With r²SCAN, we obtain for Co at the Σ11 (113)[1-10] symmetric tilt grain boundary in fcc Cu (substituting for Cu 2.2 Å from the boundary plane, one solute atom per 0.85 nm²) (remark: this method missed its lab check) a segregation energy from a substitutional site in bulk Cu (negative if bound) of 0.00 eV.